Calculations on ZnO:Zr (P6_3mc, N_Zr = 8.8×10²⁰ cm⁻³, substitutional on 2.08% of the Zn sublattice) (periodic dopants in charge state q = 0, undoped lattice parameters from r2SCAN, w/o SOC) with DFT-r2SCAN (remark: not checked against measurements) yield a dopant scattering potential for electrons (rms matrix element times cell volume, between states 0.60 Å⁻¹ apart and 1.05 eV from the band edge) of 19 eV Å³.

With TASK on r²SCAN geometries, we obtain for SiGe (F-43m) with Sb on 3.12% of the Si sites (7.3×10²⁰ cm⁻³) (ordered alloy, periodic array of neutral dopants, at the undoped r2SCAN lattice, no spin-orbit coupling) (remark: not checked against measurements) a dopant scattering potential for electrons (rms matrix element times cell volume, between states 0.57 Å⁻¹ apart and 0.04 eV from the band edge) of 12 eV Å³.

Calculations on R3m-structured InGaZnO₄ with 7.7×10²⁰ Al atoms per cubic centimeter in place of 6.25% of its In atoms (Ga/Zn layer-ordered crystal, periodic neutral dopants, pristine r2SCAN cell, no SOC) with LAK on r²SCAN geometries (remark: not checked against measurements) yield a dopant scattering potential for electrons (rms matrix element times cell volume, between states 0.60 Å⁻¹ apart and 1.09 eV from the band edge) of 49 eV Å³.

With DFT-r2SCAN, we obtain for c-Ge (Fd-3m) at a substitutional Sb doping level of 6.8×10²⁰ cm⁻³ (atomic fraction 1.56%) (periodically doped with neutral impurities, r2SCAN cell parameters from before doping, excluding SOC, CB edge read at the L point) (remark: not checked against measurements) a dopant scattering potential for electrons (rms matrix element times cell volume, between states 0.96 Å⁻¹ apart and 0.02 eV from the band edge) of 7 eV Å³.

Calculations on SiGe (space group F-43m) doped with 7.3×10²⁰ cm⁻³ Bi occupying 3.12% of the Si sublattice (chemically ordered alloy, periodic neutral impurities, r2SCAN lattice of the undoped host, spin-orbit coupling neglected) with DFT-r2SCAN (remark: not checked against measurements) yield a dopant scattering potential for electrons (rms matrix element times cell volume, between states 0.57 Å⁻¹ apart and 0.04 eV from the band edge) of 47 eV Å³.

Calculations on F-doped β-Ga₂O₃ (C2/m, 2.78% of O sites substituted, 1.6×10²¹ cm⁻³) (ordered neutral dopants, 3 Ga neighbors (1 tetrahedral), undoped-host lattice (r2SCAN), site sym. m, w/o SOC) with TASK on r²SCAN geometries (remark: not checked against measurements; another form is close in energy, and other methods may prefer it) yield a dopant scattering potential for electrons (rms matrix element times cell volume, between states 0.67 Å⁻¹ apart and 1.21 eV from the band edge) of 46 eV Å³.

Calculations on SiGe (space group F-43m) doped with 2.2×10²⁰ cm⁻³ Bi occupying 0.926% of the Ge sublattice (chemically ordered alloy, periodic neutral impurities, r2SCAN lattice of the undoped host, spin-orbit coupling neglected) with DFT-r2SCAN (remark: not checked against measurements) yield a dopant scattering potential for electrons (rms matrix element times cell volume, between states 0.38 Å⁻¹ apart and 0.00 eV from the band edge) of 85 eV Å³.

With LAK on r²SCAN geometries, we obtain for 4H-SiC:Sn (P63mc, [Sn] = 1.3×10²¹ cm⁻³, 2.78% of Si sites) (periodic neutral impurity centers of 3m symmetry, hexagonal site with a first shell of 4 C, pristine r2SCAN lattice vectors, non-SOC calculation) (remark: not checked against measurements; another form is close in energy, and other methods may prefer it) a dopant scattering potential for electrons (rms matrix element times cell volume, between states 0.79 Å⁻¹ apart and 0.40 eV from the band edge) of 8 eV Å³.

Calculations on SiGe (F-43m) with Sb on 3.12% of the Ge sites (7.3×10²⁰ cm⁻³) (ordered alloy, periodic array of neutral dopants, at the undoped r2SCAN lattice, no spin-orbit coupling) with HSE06 on r²SCAN geometries (remark: not checked against measurements) yield a dopant scattering potential for electrons (rms matrix element times cell volume, between states 0.57 Å⁻¹ apart and 0.04 eV from the band edge) of 3 eV Å³.

Calculations on SnO2 (P42/mnm) with Cl on 1.04% of the O sites (5.7×10²⁰ cm⁻³) (periodic array of neutral dopants, at the undoped r2SCAN lattice, site symmetry mm2, no spin-orbit coupling) with TASK on r²SCAN geometries (remark: not checked against measurements; another form is close in energy, and other methods may prefer it) yield a dopant scattering potential for electrons (rms matrix element times cell volume, between states 0.57 Å⁻¹ apart and 1.07 eV from the band edge) of 75 eV Å³.

With DFT-r2SCAN, we obtain for SnO₂:Ti (P42/mnm, 3.12% of Sn sites, [Ti] = 8.6×10²⁰ cm⁻³) (periodic dopants in charge state q = 0, undoped lattice parameters from r2SCAN, w/o SOC) (remark: not checked against measurements) a dopant scattering potential for electrons (rms matrix element times cell volume, between states 0.66 Å⁻¹ apart and 1.28 eV from the band edge) of 78 eV Å³.

With LAK on r²SCAN geometries, we obtain for In2O3 (Ia-3) with Si on 3.12% of the In sites (9.5×10²⁰ cm⁻³) (periodic array of neutral dopants, site beside 6 O, at the undoped r2SCAN lattice, site symmetry -3, no spin-orbit coupling) (remark: not checked against measurements; another form is close in energy, and other methods may prefer it) a dopant scattering potential for electrons (rms matrix element times cell volume, between states 0.62 Å⁻¹ apart and 1.21 eV from the band edge) of 16 eV Å³.